{"compound": "CdTe", "space_group": "F-43m", "system": "in shear on (110) along [001], other stresses relaxed", "method": "r2SCAN", "shear modulus (at small strain) [GPa]": 20}
{"compound": "SrZrO3 (perovskite, 8 f.u.) with 1 Ga-for-Zr and 1 Ta-for-Zr substitutions", "system": "lowest-energy config. found, stress = 0, SG P-1, pseudocubic a ≤ b ≤ c", "method": "PBEsol", "remark": "the same calculation in r2SCAN+rVV10 missed its lab check", "soft-mode frequency along a [cm-1]": 86, "soft-mode frequency along b [cm-1]": 156, "soft-mode frequency along c [cm-1]": 139, "soft-mode share of the ionic permittivity along a": 0.10, "soft-mode share of the ionic permittivity along b": 0.12, "soft-mode share of the ionic permittivity along c": 0.18}
{"compound": "monoclinic Ga2O3", "system": "fluorine-iron pair (F_O–Fe_Ga), charge +1, spin 5/2, on the O site with 3 Ga at a mean 1.91 Å and the Ga site with 6 O at a mean 2.00 Å, about C1 symmetry, nucleus: O with 3 Ga at 1.87 to 2.12 Å and 1 Fe at 1.98 Å, 1.98 Å from the atom with the most spin", "method": "HSE06", "net p spin on the atom (in its PAW sphere) [electrons]": 0.103}
{"compound": "amorphous SiO2 with a surface OH density of 4.1 nm⁻²", "system": "band of the Si-O stretch of O bonded to Ru and Si (the higher in wavenumber of 2 such; one mode per cell) at the reacting site after the step O-H* + O-Ru(C5H5)* → (O)2Ru* + CpH (earlier: RuCp2 binds at O-H and loses Cp as CpH), lateral cell size 1.5 nm²", "method": "PBEsol", "remark": "such values missed their lab check in r2SCAN+rVV10; one small patch, and a learned potential made the glass; the product may have lower forms", "harmonic wavenumber [cm-1]": 1009}
{"compound": "cubic Y2O3", "system": "nitrogen-hydrogen pair (N_O–H_i), charge -1, spin 1/2, about C1 symmetry, nucleus: Y with 6 O at 2.24 to 2.39 Å, 3.78 Å from the atom with the most spin", "method": "HSE06", "remark": "hardly checked against measurements for such a metal; this charge is never the stable one; the orbital term is left out, and may be large; the isotropic part lacks core polarization", "isotropic ⁸⁹Y hyperfine coupling a [MHz]": -25.6, "axial ⁸⁹Y hyperfine coupling b (A∥ = a + 2b) [MHz]": -2.87}
{"compound": "a bilayer of MoSiGeN4 (N-Si-N-Mo-N-Ge-N from the bottom) on MoSiGeN4 (N-Ge-N-Mo-N-Si-N from the bottom) in AbBcBbA BaAcAaB stacking", "system": "sites lettered from the bottom, anions in capitals", "method": "rev-vdW-DF2 with spin-orbit coupling", "remark": "not checked against measurements", "valence band maximum relative to the vacuum above (at Γ) [eV]": -5.903, "share of the valence band maximum on layer 1 from the bottom [%]": 50, "share of the valence band maximum on layer 2 from the bottom [%]": 50, "conduction band minimum relative to the vacuum above (at K) [eV]": -4.592, "share of the conduction band minimum on layer 1 from the bottom [%]": 50, "share of the conduction band minimum on layer 2 from the bottom [%]": 50}
{"compound": "beta-Si3N4", "system": "iridium interstitial defect (Ir_i), defect charge of -3", "method": "r2SCAN", "Bader charge of N (mean over 2 atoms 2.9 Å from the defect's centre) [e]": -2.28, "Bader charge of N (mean over 2 atoms 3.0 Å from the defect's centre) [e]": -2.29, "Bader charge of Si (one atom 3.2 Å from the defect's centre) [e]": 3.07, "Bader charge of N (mean over 2 atoms 3.2 Å from the defect's centre) [e]": -2.32, "Bader charge of Si (one atom 3.3 Å from the defect's centre) [e]": 3.07, "Bader charge of N (mean over 3 atoms 4.1 Å from the defect's centre) [e]": -2.28}
{"compound": "fluorinated wurtzite ZnO(10-10) slab, 11.9 F per nm²", "system": "Cl atom (bonded to Hf; Cl-Hf 2.33 Å) of intact adsorbed HfCl4, adsorbed at an areal density of 0.75/nm²", "method": "PBEsol ΔSCF on r2SCAN+rVV10 geometries", "remark": "not checked against measurements; the surface is metastable, as it has a lower form; at best metastable, as a reacted form is lower; a bond of the surface opens", "core-level Cl 2p3/2 binding-energy shift (relative to Cl bonded to Hf in gaseous HfCl4) [eV]": -1.25}